Calculations on ZrO2 (polar orthorhombic, No. 29) doped with Ca and Mo on 6.25% and 6.25% of the cation sites respectively (stress-free, one Zr28Ca2Mo2O64 SQS, homogeneous ferroelectric reversal, oxygen shifting across the cation planes via the Pbcm phase) with r2SCAN+rVV10 (remark: this method missed its lab check; real films switch at far lower fields) yield an intrinsic coercive field from the path's steepest slope (forward) of 13.4 MV/cm and an intrinsic coercive field from the path's steepest slope (backward) of 12.8 MV/cm.
Calculations on the aqueous cleavage of the Al-O bond of AlF2(H2O)-OAl(OH)2(H2O) (a cluster model of Al2O3) by HCl (3 further explicit waters, etchant at 1 mol/L, its parts already together, a path on which the metal first binds the new group) with ωB97M-V/C-PCM//B3LYP-D4 (remark: this method missed its lab check; the metal has fewer neighbors than in many solids, so may react far more easily than its film; the metal may hold too few waters; ωB97M-V's barriers on metals are below measured ones; forms with a further bridge, which can be much lower, were left out) yield a Gibbs energy barrier at 25 °C (largest rise from the reactants or any minimum reached first) of 60.8 kJ/mol and a log10 of the Eyring rate per bond in s⁻¹ (25 °C, 1 mol/L of preassociated etchant) of 2.1.
With ωB97M-V/SMD//B3LYP-D4, we obtain for the aqueous GeH2(SiH3)-SiH3 + OH⁻ reaction (Ge–Si cleavage, SiGe cluster model) (extra explicit H2O: 2, etchant: 1 mol/L, pathway: direct, no adduct) (remark: this method missed its lab check; the change with temperature is unreliable; ωB97M-V's barriers for Ge and SiGe are far above those from measured etch rates) a Gibbs energy barrier at 80 °C (largest rise from the reactants or any minimum reached first) of 111.9 kJ/mol and a log10 of the Eyring rate per bond in s⁻¹ (80 °C, 1 mol/L of etchant) of -3.7.
With hybrid DFT (HSE06), we obtain for an N dangling bond (backed by two Si) with added H near the interface of Si3N4 on the polar faces of GaN (a-Si3N4/GaN(0001) Ga-face, interface 1, 3.3 Å into the a-Si3N4) (remark: one site in one model; a lower structure may be missing; a form with H as a separate proton is probably lower; not checked against measurements) a binding energy (positive if bound) relative to a free H atom (charge 0 before and after) of 4.78 eV and a binding energy (positive if bound) relative to a free H atom (Fermi level at the VBM of GaN) of 4.63 eV.
Calculations on the reaction Ru(CH2CHCHCH2)(PhEt)* → Ru(cyclo[C(CH2CH2)CHCHCHCHCH])(CH2CHCHCH2)* + H* on Ru(10-15) precovered with 1.2 PhEt per nm² (1.69 nm² cell, PhEt: ethylbenzene) with r2SCAN+rVV10//rev-vdW-DF2 (remark: the same calculation in rev-vdW-DF2 missed its lab check on clean surfaces' barriers; an adsorbate's ring lies on the surface, and has nearly left its metal; the barrier may be too high, as the path starts above the reactants' lowest state) yield an activation barrier from the adsorbed reactant of 0.91 eV.
Calculations on gaseous Hf(NMe2) (name: (dimethylamido)hafnium) with G0W0@ωB97X-D3(BJ)//ωB97X-D3(BJ) (remark: not checked against measurements) yield a binding energy of occupied level 1 (counted from the highest, with levels of like energy grouped) of 5.8 eV, a binding energy of occupied level 2 (counted from the highest, with levels of like energy grouped) of 6.3 eV, a binding energy of occupied level 3 (counted from the highest, with levels of like energy grouped) of 6.9 eV, a binding energy of occupied level 4 (counted from the highest, with levels of like energy grouped) of 8.9 eV, a binding energy of occupied level 5 (counted from the highest, with levels of like energy grouped) of 11.6 eV and a binding energy of occupied level 6 (counted from the highest, with levels of like energy grouped) of 13.3 eV.
With DFT (r2SCAN), we obtain for vacancy-assisted zirconium migration in W (space group Pm-3n, cubic) (substitutional on the W site, paired with V_W) (remark: this method missed its lab check on differences between solutes) an activation energy of diffusion with equilibrium vacancies of 6.90 eV and an activation energy of diffusion at a fixed vacancy concentration of 3.14 eV.
Calculations on the surface reaction MoO2Br2_ads → MoOBr2_ads + O_ads on Mo(321) with 6.3 × 10¹⁴ cm⁻² of preadsorbed Br (in-plane cell area 1.11 nm²) with harmonic transition-state theory on RPBE//rev-vdW-DF2 (remark: the layer rearranges into a higher form than its reference, and a lower one may exist; may be too fast, as any rise to the separated fragments isn't counted) yield a log10 of the forward rate constant in s⁻¹ (200 °C) of 5.8, a log10 of the forward rate constant in s⁻¹ (300 °C) of 6.9, a log10 of the forward rate constant in s⁻¹ (400 °C) of 7.7 and a log10 of the reaction probability per collision from the gas (300 °C, if the layer doesn't block it) of -4.9.
Calculations on the gas-phase reaction MoO2(acac)2 + cyclo[NHSiH2NHSiH2] → MoO(cyclo[NSiH2NHSiH2])(acac)2(OH) (second reactant: a molecular model of a silazane ring of two Si; surface modeled: silicon nitride; acac: acetylacetonate) with transition-state theory with Eckart tunneling on PBE0-D3(BJ)//ωB97X-D3(BJ) (remark: not checked against measurements; a structure keeps a stray imaginary mode) yield a log10 of the rate constant in cm³ molecule⁻¹ s⁻¹ (100 °C, high-pressure limit) of -32.4, a log10 of the rate constant in cm³ molecule⁻¹ s⁻¹ (200 °C, high-pressure limit) of -29.2, a log10 of the rate constant in cm³ molecule⁻¹ s⁻¹ (300 °C, high-pressure limit) of -27.0 and a log10 of the rate constant in cm³ molecule⁻¹ s⁻¹ (400 °C, high-pressure limit) of -25.4.
With PBE0-D3(BJ) on r2SCAN+rVV10 geometries, we obtain for the reaction Ge-Se + HBr → Ge-Br + H-Se of one molecule with one Ge-Se bond in GeSe2 in non-crystalline form (one scissile bond of 2.39 Å selected for a low-lying transition state, with 4 Se around the target Ge and 2 Ge around the leaving Se, whose other bond is at 103° to it) (remark: a learned potential made the glass; the highest of 3 saddles; a higher saddle may lie on the way) a theoretical gap of the cell at Γ (at the transition state) of 2.55 eV.
Calculations on a neutral Te atom on Si's site in clean Si(001)-2×1, strained by +1.5% in its plane (2.44 nm² cell) with r2SCAN+rVV10 (remark: this method missed its lab check; may include the trapping of the dopant's carrier) yield a segregation energy from the ninth atomic layer to the second atomic layer (negative if favourable) of -1.28 eV and a segregation energy from the ninth atomic layer to the sixth atomic layer (negative if favourable) of -0.39 eV.
With r2SCAN on HSE06 geometries, we obtain for the scandium–beryllium complex (Sc_{Si}–Be_{Si}) in 4H-SiC (4H polytype, charge 0, spin 1/2, on the quasi-cubic site of Si and the quasi-cubic site of Si, about C1 symmetry, nucleus: Sc with 5 C at 2.12 to 2.91 Å, part of the defect, 3.79 Å from the atom with the most spin) a net spin on the atom (in its Voronoi cell) of 0.028 electrons.
Calculations on gaseous Ge(SiCl3)Cl3 (name: trichloro(trichlorosilyl)germane) with binary-encounter-Bethe (BEB) theory on G0W0 levels//ωB97X-D3(BJ) (remark: not checked against measurements) yield an electron energy at the peak of the ionization cross section of 68 eV.
Calculations on the reaction H2O → OH* + H* (dissociative adsorption) on bare Ti(0001) (1.19 nm² cell) with RPBE//r2SCAN+rVV10 (remark: r2SCAN+rVV10 missed its lab check on barriers; its electronic state is in doubt; r2SCAN+rVV10's magnetism here may be an artefact) yield an activation barrier (from the adsorbed state) of 0.27 eV, a transition-state energy (relative to the separated reactants) of -0.10 eV and a reverse barrier of 2.60 eV.
With RPBE ΔSCF on r2SCAN+rVV10 geometries, we obtain for a Ti atom (bonded to 4 I, and to 4 Rh of the surface) of intact adsorbed TiI4 on uncovered (111) face of rhodium (surface coverage 1.01 nm⁻²) (remark: not checked against measurements; partly dissociated, with a bond stretched by over 18%; at best metastable, as a reacted form is lower; less sure for a transition metal in a compound) a core-level Ti 2p3/2 binding-energy shift (relative to Ti bonded to 4 I in gaseous titanium tetraiodide, after adding the adsorbate-free surface's work function) of -3.38 eV.
Calculations on a free-standing (001) film of 10 cation layers cut from rutile (P42/mnm) GeO2 (2×2 cell, with 8 H2O taken up on each face per 78 Å² cell) with r2SCAN+rVV10 (remark: not checked against measurements) yield a mean cation Bader charge in cation layer 1 (counted from the surface, mean of both faces) of 2.58 e, a mean cation Bader charge in cation layer 2 (counted from the surface, mean of both faces) of 2.60 e, a mean cation Bader charge in cation layer 3 (counted from the surface, mean of both faces) of 2.59 e, a mean cation Bader charge in cation layer 4 (counted from the surface, mean of both faces) of 2.59 e and a mean cation Bader charge in cation layer 5 (counted from the surface, mean of both faces) of 2.59 e.
Calculations on a C atom (in a molecule with no bond to the surface; bonded to H, 2 C and Hf; one of 5 alike) of intact adsorbed HfCp(NMe2)3 on (101)-oriented α-cristobalite SiO2 with surface concentrations of 2.4 × 10¹⁴ OSi(CH3)3/cm² and 2.4 × 10¹⁴ OH/cm² (surface coverage 0.61 nm⁻²) with HSE06 ΔSCF on r2SCAN+rVV10 geometries (remark: not checked against measurements; one of several forms of this termination) yield a core-level C 1s binding-energy shift (relative to C bonded to H, 2 C and Hf in gaseous HfCp(NMe2)3) of -0.73 eV.
Calculations on the ligand transfer F* + CCl4 → Cl* + CFCl3, which hands Cl to a top Sc atom (originally bonded to 5 F) on five-coordinate site of ScF3(100) (surface area of 1.62 nm² per cell) with rev-vdW-DF2//r2SCAN+rVV10 (remark: not checked against measurements) yield an adsorption energy before reaction (negative if bound) of -0.53 eV, a reaction energy (from the separated reactants to the separated products) of -0.04 eV, a reaction energy (from the separated reactants to the adsorbed products, before desorption) of -0.13 eV and a desorption energy of the gaseous product of 0.10 eV.
With rev-vdW-DF2, we obtain for the reaction Co(CH2CHCH2)(CO)3* → Co(CO)3* + CH2CHCH2* on Co/Si-terminated CoSi2(110) (remark: this method puts whole depositions too far uphill; an adsorbed state has a lower form, perhaps behind a barrier) a reaction energy (each species adsorbed separately) of -2.60 eV.
With DFT (r2SCAN), we obtain for an O atom (bonded to 2 In and 2 Zn; 2.99 Å from the defect) at an O vacancy (charge 0; the missing O was bonded to 4 In; nearest metals In at 1.8 Å, In at 1.9 Å, In at 1.9 Å, In at 3.6 Å and In at 3.7 Å) in amorphous In-Ga-Zn oxide (In:Ga:Zn = 5:1:3) (remark: not checked against measurements; a learned potential made the glass; with the core hole its sign may differ) an initial-state O 1s binding-energy shift (relative to its element's mean in the defect-free film) of -0.04 eV and an initial-state O 1s binding-energy shift (relative to the same atom without the defect) of 0.03 eV.
Calculations on the reaction Al* + 3 F* + 2 CH3SH(g) → Al vacancy + AlF(SCH3)2(g) + 2 HF(g) at a top Al atom (originally bonded to 3 O and 3 F) on fluorinated α-Al2O3 (0001) surface with an F coverage of 15.3 nm⁻² (surface area of 1.37 nm² per cell) with r2SCAN+rVV10 (remark: this method missed its lab check on which materials etch) yield an overall reaction energy per atom removed of 6.35 eV.
Calculations on Ru substituting for Ni at the coincidence interface of NiAl(110) with Ru(0001) (one solute atom per 0.93 nm², with Ru strained -0.2% and -2.2% to fit a 8:15 surface-cell match at 30° rotation) with DFT (r2SCAN) (remark: this method missed its lab check; an idealized interface, with no sites tried inside the Ru; the conductor would break within itself first) yield a Rice-Wang change in the work of separation per solute atom (negative if embrittling) (solute on the NiAl fracture surface) of 0.16 eV and a change in the work of separation per area (solute on the NiAl fracture surface) of 0.03 J/m².
Calculations on a surface Hf atom (bonded to 4 F and 4 O; 2.3 Å below the adsorbate-free surface's top heavy atom) beside intact adsorbed AlMe2Cl on fluorinated monoclinic HfO2(-111), with 18.3 F per nm² (coverage 0.76 per nm²) with r2SCAN ΔSCF on r2SCAN+rVV10 geometries (remark: its lab check passed, but had no case like this; the surface is metastable, as it has a lower form; its calibration, in a metal, may not carry over; a bond of the surface opens; less sure, as electrons probably drifted into a level that the hole pulls down; less sure for a transition metal in a compound) yield a core-level Hf 4f7/2 binding energy (from the vacuum level of the adsorbate-free surface, calibrated to one measured line) of 24.89 eV.
Calculations on an O atom (bonded to 1 In and 3 Zn; 3.61 Å from the defect) at an O vacancy holding one H (charge -1; as H on metal; the missing O was bonded to 1 Ga and 3 Zn; nearest metals Ga at 1.8 Å, Zn at 2.0 Å, Zn at 2.0 Å, Zn at 2.6 Å and In at 3.3 Å) in amorphous In-Ga-Zn oxide (In:Ga:Zn = 1:3:6) with HSE06 on r2SCAN geometries (remark: such values missed their lab check; a learned potential made the glass; it may ionize in a larger cell; metals trap two of the electrons, and in HSE06 such forms are almost never as stable as charge +1) yield a quadrupole coupling C_Q of ¹⁷O of -2.72 MHz.
With DFT (r2SCAN), we obtain for an In atom (neighbours O at 2.10, 2.14, 2.16, 2.16, 2.18 and 2.24 Å; nearest metal Ga at 3.07 Å) in amorphous In-Ga-O with In:Ga = 2:1 (quenched sample no. 3, free of defects) (remark: not checked against measurements; a learned potential made the glass) an initial-state In 1s binding-energy shift (relative to its element's mean in the defect-free film) of -0.40 eV.
With RPBE on rescaled r2SCAN geometries, we obtain for Cl trapped at a vacancy of Ru in RuO2 (space group P42/mnm, tetragonal) (Cl coordinated by 1 O, vacancy formation energy included, Cl referenced to Cl2 gas and removed Ru to elemental Ru) (remark: not checked against measurements; run without spin, though r2SCAN would give the crystal moments) a solution energy (without zero-point energy) of 5.11 eV and a solution energy (with zero-point energy from r2SCAN) of 5.15 eV.
Calculations on a fluorine dopant on an oxygen site in periclase (MgO) (charge state +1) with PBEsol (partly with r2SCAN force constants) + T-matrix (remark: not checked against measurements; the defect's scattering is probably a little low; a charged defect's resonance can depend on the cell's size) yield a lowest resonant phonon-scattering frequency (sharp or broad, from the scattering phase shifts) of 7.5 THz.
With HSE06-D3(BJ)//r2SCAN+rVV10, we obtain for the etch step (*N)2SiF2 + CHF3(g) → (*N)SiF3 + *N(CHF2) (CHF3 breaking the Si-N back bond; once the site has reacted with 1 HF; the site also has a dative bond to *NH2) on (0001) face of beta-Si3N4 bearing 6.0 fluorine atoms and 6.0 NH groups per square nanometer (simulation cell of 1.50 nm²) (remark: one edge is a state of the slab's back) a theoretical gap of the thin slab with its surface states (before the step) of 5.00 eV, a highest occupied level of the slab (before the step, relative to vacuum) of -7.13 eV, a lowest unoccupied level of the slab (before the step, relative to vacuum) of -2.13 eV, a theoretical gap of the thin slab with its surface states (at the transition state) of 2.11 eV and a theoretical gap of the thin slab with its surface states (with the products adsorbed) of 4.94 eV.
Calculations on a mercury dopant on a titanium site in rutile (TiO2) (total spin moment of 0 μB in the +2 charge state and 1 μB in the +1 charge state) with DD-r2SCAN (remark: one charge is never the lowest (negative U); depends on the cell's size; the host also self-traps holes; such values missed their lab check) yield a vertical emission energy if radiative (hole capture at charge +1) of 0.06 eV and a vertical photoionization energy (hole release from charge +2) of 1.98 eV.
With r2SCAN+rVV10, we obtain for a C atom (in C8H24N4Ta; bonded to 3 H and N; one of 8 alike) of the adsorbed product of the step Ta(NMe2)5 → Ta(NMe2)4* + NMe2* on clean Ge(100)-p(2×2) with buckled dimers (surface coverage 0.78 nm⁻²) (remark: the product may have lower forms) a shortest bond length C-H of 1.09 Å, a longest bond length C-H of 1.10 Å, a bond length C-N of 1.45 Å and a height above the adsorbate-free surface's top heavy atom of 2.3 Å.
With LAK on r2SCAN geometries, we obtain for an O atom (bonded to 1 In and 2 Ga; 3.01 Å from the defect) at interstitial H (charge -1; as H on metal; nearest metals Ga at 1.6 Å, Ga at 1.9 Å, Ga at 2.6 Å, Ga at 2.9 Å and Ga at 3.0 Å) in amorphous In-Ga-O with In:Ga = 1:5 (remark: such values missed their lab check; a learned potential made the glass; usually not the lowest form at this charge) a quadrupole coupling C_Q of ¹⁷O of 5.83 MHz.
Calculations on interstitial O at the asymmetric 52.2° grain boundary (3 -4 0)/(2 -11 10) (Σ75) in fcc Ir (site ranked 1 of 132 from the most stable by a learned potential, 0.9 solute atoms per nm²) with PBEsol+SOC + Landauer transport (remark: the same calculation in r2SCAN missed its lab check on pure metals' clean boundaries) yield a specific resistance added to the clean boundary's of 0.024 fΩ m², a specific resistance of 0.635 fΩ m², a mean electron reflection probability (incident from the (3 -4 0) grain) of 55.4 %, a mean electron reflection probability (incident from the (2 -11 10) grain) of 54.9 % and a Landauer conductance per area of 0.8678 ×10¹⁵ S/m².